DFT results

- WN (space group No. 221), C bound to the N vacancy, C next to 4 W: r²SCAN (remark: rough, from a coarse k-mesh) trace of the relaxation volume tensor 1.6 Å3
- rhombohedral LaAlO3 (space group No. 167), Al-site Sb, in its lowest form at each charge: DD-r²SCAN (remark: rough, as the host's stress is far from linear; not checked against measurements) relaxation volume ΔV_rel of the 0 charge state 23.1 Å3, slope of the defect formation energy versus biaxial strain in the (001) plane (tensile positive) for charge state 0 -693 meV/%, slope of defect formation energy vs. axial tensile strain, uniaxial stress in the [100] direction, q = 0 -163 meV/%
- sapphire (Al2O3), Pd at an interstitial site, in the lowest form on its migration path: PBEsol (remark: not checked against measurements) relaxation volume for q = +2, E_F at the VBM 17.6 Å3, V_rel (q = +2, E_F = CBM) 34.0 Å3
- GaN, N-site As complexed with Ga-site Fe, in its lowest form at each charge: DD-r²SCAN (remark: not checked against measurements) relaxation volume for q = -1, E_F at the VBM 18.6 Å3, V_rel (q = -1, E_F = CBM) 12.6 Å3, rate of change of the formation energy with equibiaxial tensile strain in (001), charge -1, Fermi level at the top of the valence band -365 meV/%, minimum ∂E_form/∂ε over orientations, uniaxial tension along [100] with lateral relaxation, charge state -1, Fermi level at E_v -131 meV/%, max ∂E_form/∂ε for [100] uniaxial stress, tension positive, maximum taken over orientations, charge state q = -1, ε_F = VBM -119 meV/%
- A-type La2O3, O-site F complexed with La-site Sr, in its lowest form at each charge: r²SCAN (remark: not checked against measurements) relaxation volume ΔV_rel of the 0 charge state 2.7 Å3, slope of the defect formation energy versus biaxial strain in the (001) plane (tensile positive) for charge state 0 -66 meV/%, strain derivative of the defect formation energy for uniaxial stress along [100] (tensile strain positive), charge state 0, minimum over defect orientations -21 meV/%, strain derivative of the defect formation energy for uniaxial stress along [100] (tensile strain positive), charge state 0, maximum over defect orientations -8 meV/%
- sphalerite (ZnS), Mn at an interstitial site, in the lowest form on its migration path: r²SCAN (remark: not checked against measurements) relaxation volume for q = +2, E_F at the VBM 24.7 Å3, V_rel (q = +2, E_F = CBM) 43.4 Å3
- Ta (space group P42/mnm), interstitial C, most stable site, C next to 7 Ta: r²SCAN (remark: rough, from a coarse k-mesh) trace of the relaxation volume tensor 5.8 Å3
- zinc-blende GaAs (space group F-43m), interstitial Ni, in its lowest form at each charge: r²SCAN relaxation volume for q = +1, E_F at the VBM 6.7 Å3, V_rel (q = +1, E_F = CBM) 24.4 Å3, (dE_f/dε_∥)_min over orientations, (001) biaxial strain, tension positive, q = +1, E_F = E_VBM -44 meV/%, biaxial strain coefficient of the defect formation energy ((001) plane, tensile positive), highest value over all orientations, charge state +1, Fermi energy at the valence-band edge -16 meV/%, minimum ∂E_form/∂ε over orientations, uniaxial tension along [110] with lateral relaxation, charge state +1, Fermi level at E_v -22 meV/%, max ∂E_form/∂ε for [110] uniaxial stress, tension positive, maximum taken over orientations, charge state q = +1, ε_F = VBM -8 meV/%
- sinoite (Si2N2O), Sb at an interstitial site, in the lowest form on its migration path: PBEsol (remark: a rival form or path lies close; not checked against measurements) relaxation volume for q = -1, E_F at the VBM 20.2 Å3, V_rel (q = -1, E_F = CBM) 9.8 Å3
- hafnon (HfSiO4), O-site F complexed with Hf-site Ti, in its lowest form at each charge: HSE06 (remark: not checked against measurements) relaxation volume for q = +1, E_F at the VBM -5.6 Å3, V_rel (q = +1, E_F = CBM) -1.7 Å3, rate of change of the formation energy with equibiaxial tensile strain in (001), charge +1, Fermi level at the top of the valence band 146 meV/%, minimum ∂E_form/∂ε over orientations, uniaxial tension along [100] with lateral relaxation, charge state +1, Fermi level at E_v 38 meV/%, max ∂E_form/∂ε for [100] uniaxial stress, tension positive, maximum taken over orientations, charge state q = +1, ε_F = VBM 101 meV/%
- monoclinic HfO2, Hf-site Sn complexed with N at an interstitial site, in its lowest form at each charge: r²SCAN (remark: not checked against measurements) relaxation volume ΔV_rel of the 0 charge state 2.0 Å3
- β-Ga2O3, Ga-site Ca complexed with Ga-site Ge, in its lowest form at each charge: HSEsol (remark: not checked against measurements) relaxation volume ΔV_rel of the 0 charge state 10.8 Å3, slope of the defect formation energy versus biaxial strain in the (001) plane (tensile positive) for charge state 0 -206 meV/%, slope of defect formation energy vs. axial tensile strain, uniaxial stress in the [100] direction, q = 0 -45 meV/%
- rutile GeO2, Ge-site Ga complexed with Ge-site Ga, in its lowest form at each charge: HSE06 (remark: the pair may not be bound; not checked against measurements) relaxation volume for q = -2, E_F at the VBM 7.2 Å3, V_rel (q = -2, E_F = CBM) -9.7 Å3, rate of change of the formation energy with equibiaxial tensile strain in (001), charge -2, Fermi level at the top of the valence band -130 meV/%, formation energy strain slope, uniaxial tension ∥ [100], q = -2, E_F − E_VBM = 0 -36 meV/%
- PtAl2 (space group Fm-3m), interstitial N, another low site, N next to 4 Al, host Pt displaced off the lattice sites, 0.94 Å from the nearest ideal Pt site: r²SCAN (remark: rough, from a coarse k-mesh) trace of the relaxation volume tensor -0.1 Å3
- alpha-quartz SiO2 (space group No. 154), Si-site Mg complexed with Li at an interstitial site, in its lowest form at each charge: DD-r²SCAN (remark: not checked against measurements) relaxation volume ΔV_rel of the 0 charge state 23.7 Å3
- 4H-SiC (space group No. 186), Si-site B complexed with Si-site Mg, in its lowest form at each charge: DD-r²SCAN (remark: the spin is unsure; not checked against measurements) relaxation volume for q = -1, E_F at the VBM 1.1 Å3, V_rel (q = -1, E_F = CBM) 0.6 Å3, rate of change of the formation energy with equibiaxial tensile strain in (001), charge -1, Fermi level at the top of the valence band 32 meV/%, minimum ∂E_form/∂ε over orientations, uniaxial tension along [100] with lateral relaxation, charge state -1, Fermi level at E_v 1 meV/%, max ∂E_form/∂ε for [100] uniaxial stress, tension positive, maximum taken over orientations, charge state q = -1, ε_F = VBM 32 meV/%
- zinc-blende SiGe (space group No. 216), Ge-site Sn complexed with a vacant Si site, an ordered alloy, in its lowest form at each charge: r²SCAN (remark: not checked against measurements) relaxation volume for q = -2, E_F at the VBM -11.8 Å3, V_rel (q = -2, E_F = CBM) -6.2 Å3, rate of change of the formation energy with equibiaxial tensile strain in (001), charge -2, Fermi level at the top of the valence band 81 meV/%, minimum ∂E_form/∂ε over orientations, uniaxial tension along [110] with lateral relaxation, charge state -2, Fermi level at E_v -39 meV/%, max ∂E_form/∂ε for [110] uniaxial stress, tension positive, maximum taken over orientations, charge state q = -2, ε_F = VBM 117 meV/%
- Nb, vanadium substitutional complexed with the vacancy, in the lowest form on its migration path: r²SCAN (remark: the same calculation in PBEsol missed its lab check) trace of the relaxation volume tensor -11.4 Å3
- InP, In-site Mg, in its lowest form at each charge: HSE06 relaxation volume for q = -1, E_F at the VBM -2.9 Å3, V_rel (q = -1, E_F = CBM) -17.1 Å3, rate of change of the formation energy with equibiaxial tensile strain in (001), charge -1, Fermi level at the top of the valence band 12 meV/%, formation energy strain slope, uniaxial tension ∥ [110], q = -1, E_F − E_VBM = 0 6 meV/%
- cubic Sc2O3, Sc-site Ti complexed with a vacant Sc site, in the lowest form on its migration path: HSE06 (remark: a rival form or path lies close; not checked against measurements) relaxation volume for q = -2, E_F at the VBM 2.3 Å3, V_rel (q = -2, E_F = CBM) -0.3 Å3
- rutile SnO2 (space group No. 136), O-site F complexed with Sn-site In, in its lowest form at each charge: HSEsol (remark: not checked against measurements) relaxation volume for q = +1, E_F at the VBM 5.2 Å3, V_rel (q = +1, E_F = CBM) 13.8 Å3
- ZnO, Zn-site Cu complexed with O-site N, in its lowest form at each charge: r²SCAN (remark: not checked against measurements) relaxation volume for q = +2, E_F at the VBM 17.8 Å3, V_rel (q = +2, E_F = CBM) 21.1 Å3, rate of change of the formation energy with equibiaxial tensile strain in (001), charge +2, Fermi level at the top of the valence band -289 meV/%, minimum ∂E_form/∂ε over orientations, uniaxial tension along [100] with lateral relaxation, charge state +2, Fermi level at E_v -86 meV/%, max ∂E_form/∂ε for [100] uniaxial stress, tension positive, maximum taken over orientations, charge state q = +2, ε_F = VBM -57 meV/%
- zircon-type ZrSiO4, Be at an interstitial site, in the lowest form on its migration path: r²SCAN (remark: not checked against measurements) relaxation volume for q = +2, E_F at the VBM 4.0 Å3, V_rel (q = +2, E_F = CBM) 12.8 Å3
- Si, Ga substitutional complexed with a S substitutional, in its lowest form at each charge: HSE06 relaxation volume ΔV_rel of the 0 charge state 1.9 Å3, slope of the defect formation energy versus biaxial strain in the (001) plane (tensile positive) for charge state 0 -15 meV/%, strain derivative of the defect formation energy for uniaxial stress along [110] (tensile strain positive), charge state 0, minimum over defect orientations -19 meV/%, strain derivative of the defect formation energy for uniaxial stress along [110] (tensile strain positive), charge state 0, maximum over defect orientations 5 meV/%